Simulation summary

TiAs (No. 187) by AM05 => density of states within about 0.2 eV of the Fermi level 0.858 states/eV per atom, mean Fermi velocity 2.454 10⁵ m/s, spin polarisation near the Fermi level -18.52 %, largest spin moment on one atom 0.508 μB
InSnGaF6 (No. 143) by rVV10 => lattice constant a 5.795 Å, lattice constant c 5.025 Å, density 4.742 g/cm³, mean distance to the nearest neighbour 2.051 Å
Y3InN (No. 221) by GGA-PBEsol (remark: without LO-TO splitting) => highest zone-center phonon frequency 418 cm⁻¹
MnFeInGa (Pmmm), -3% biaxial strain in the (010) plane by GGA-PBEsol (remark: doubtful: it relaxed to a cell whose proportions differ from the given one's by over 8%) => lowest optical phonon at the zone centre (negative if imaginary) 106.9 cm⁻¹
HgTl2PbCl4 (No. 12), (100) in-plane biaxial strain of -1% by GGA-PBEsol => lowest optical phonon at the zone centre (negative if imaginary) 17.52 cm⁻¹, mean electronic relative permittivity 5.482, long-wavelength refractive index (mean over directions) 2.341
Hf2NbV5S12 (No. 1), (001) in-plane biaxial strain of +2.4% by HSE => computed smallest direct gap 1.434 eV, energy relative to the unstrained cell 7.886 meV/atom, mean in-plane stress, positive in tension 2.472 GPa
MgCdCu2O4 (No. 160) by r²SCAN => volume 12.5 Å³ per atom
Hf2Ti2GeSi (P4mm) by GGA-PBEsol => bulk modulus 146 GPa
Au2CdI4 (No. 111) by rSCAN => computed smallest direct gap 1.246 eV
V2CIn (No. 194) by mBEEF => volume 13.2 Å³ per atom
Sr2Ir2Zn3Cd (No. 6) by GGA-PBEsol => volume 22.6 Å³ per atom
Cs5F4Cl (No. 12) by GGA-PBEsol => shear modulus (Hill average) 8.54 GPa, Young's modulus (Hill average) 22.25 GPa, Poisson's ratio (Hill average) 0.302, longitudinal speed of sound in a polycrystal 2.611 km/s, transverse speed of sound in a polycrystal 1.389 km/s
AuSbO4 (C2/c) by PET-OMAD-S (machine-learned potential) (remark: without LO-TO splitting) => highest zone-center phonon frequency 673 cm⁻¹
Ba4SiGeS4Se4 (Pm) by MACE-MPA-0 (machine-learned potential) => volume 30.5 Å³ per atom
Ti4TaCu3 (P4/mmm) by GGA-PBEsol => density 7.982 g/cm³, mean distance to the nearest neighbour 2.689 Å, lattice constant a 2.745 Å, lattice constant c 15.54 Å, mean distance from the Ta site to its 8 nearest neighbours 2.846 Å
CsLiTe (Pnma) by r²SCAN => formation energy -1.24 eV per atom